First-principles data

- BaCrMg₂N₄ (Pmn2₁): r2SCAN energy of formation -0.9 eV per atom
- Li4Ni3Fe(PO4)4 (Pm): r2SCAN+U shifted to the HSE06 gap onset of direct absorption at 1 per μm 4.57 eV, calculated onset above band gap 1.32 eV, onset of direct absorption at 10 per μm 5.32 eV, direct absorption at 589 nm 0.00 per μm, efficiency of an ideal solar cell 0.5 μm thick by direct absorption 0.2 %
- F₂₂Sr₅Zr₃ (P2₁2₁2): r2SCAN electrons per atom (filled shells, Zr 4d) 1.4, band centre from the valence band top (filled shells, Zr 4d) -3.05 eV, electrons per atom (filled shells, F 2p) 5.6, band centre from the valence band top (filled shells, F 2p) -1.61 eV
- Au₅RhZn₈ (I4̄): r2SCAN permittivity at 633 nm (ε1) -22, permittivity at 633 nm (ε2) 21
- EuO₁₂P₄Rb (P2₁/c): r2SCAN energy of formation -2.6 eV per atom
- BiMg₅Pd₆ (Cmmm): r2SCAN unscreened plasma energy of free electrons 5.25 eV, lowest plasmon 11.72 eV, plasmonic quality −ε1/ε2 at 633 nm 0.73, sunlight absorbed by an opaque piece 31 %, daylight through a 10 nm film 38 %, width of hyperbolic range 0.00 eV
- AgIn₃IrPdY₃ (P6̄): r2SCAN electrons per atom (filled shells, Ag 4d) 9.7, band centre from the Fermi level (filled shells, Ag 4d) -5.55 eV, electrons per atom (filled shells, In 5s) 1.2, band centre from the Fermi level (filled shells, In 5s) -5.87 eV, electrons per atom (filled shells, In 5p) 2.3, band centre from the Fermi level (filled shells, In 5p) -2.44 eV
- EuAl2O(BO3)2 (R32): r2SCAN electron density of states mass 0.35 m_e, effective density of conduction states at 300 K 5.2e+18 per cm³, distance to the next conduction band of its spin 1.99 eV, distance to the conduction bottom of the other spin 0.11 eV, distance to the next valence band of its spin 0.00 eV
- Cs₂O₄Te (Pnma): r2SCAN bulk over shear modulus 3.02, longitudinal sound speed 2.57 km/s, transverse sound speed 1.23 km/s, mean sound speed 1.39 km/s, Debye temperature 143 K, minimum lattice thermal conductivity 0.34 W/(m K)
- N₆Zn (P2₁/c): r2SCAN+rVV10 gap slope with pressure -16.0 meV/GPa, calculated gap slope with log volume 0.44 eV, calculated least direct gap slope with log volume 0.27 eV, hydrostatic bulk modulus 27.6 GPa
- Fe₃NiY₂ (R3̄m): r2SCAN colour CIELAB (L*) 79, colour CIELAB (a*) 1, colour CIELAB (b*) 3, colour CIELAB (C*) 4
- beta1-PdZn: r2SCAN reflectance (450 nm) 48 %, reflectance (550 nm) 53 %, reflectance (633 nm) 64 %, reflectance (650 nm) 66 %
- C₂₄H₂₄Cl₂CuN₈O₁₀ (P1̄): r2SCAN+rVV10 shifted to the HSE06 gap refractive index at long wavelengths 1.76, electronic permittivity 3.11, refractive index at 589 nm 1.81, birefringence at long wavelengths 0.427, birefringence at 589 nm 0.496, Abbe number 20
- LiC3O3N3H3Cl (R3m): r2SCAN+rVV10 electrons per atom (filled shells, C 2p) 1.8, band centre from the valence band top (filled shells, C 2p) -6.53 eV, electrons per atom (filled shells, O 2p) 4.7, band centre from the valence band top (filled shells, O 2p) -2.71 eV, electrons per atom (filled shells, N 2p) 3.9, band centre from the valence band top (filled shells, N 2p) -5.65 eV
- CeO₆SrTi₂ (I4̄2m): r2SCAN+U mean Bader basin volume (Sr) 15.3 Å³, mean Bader basin volume (Ce) 17.3 Å³, mean Bader basin volume (Ti) 7.0 Å³, mean Bader basin volume (O) 12.3 Å³
- C₁₃H₁₈BrClO₃ (P2₁): r2SCAN+rVV10 electron mass (at 4° from [101]) 10 m_e, electron mass (along b) 31 m_e